Se incorporated on the C sublattice in 4H-SiC (4H polytype, charge +1, spin 1/2, on the hexagonal site of C, about Cs symmetry, nucleus: Si with 4 C at 1.87 to 1.90 Å, 3.14 Å from the atom with the most spin, mean of 2 alike) was studied in r2SCAN on HSE06 geometries (remark: rough, as it's sensitive to the k-mesh; the isotropic part lacks core polarization), where its ²⁹Si isotropic hyperfine coupling constant equals -20.5 MHz and its b(²⁹Si) (A∥ = a + 2b) equals -1.41 MHz.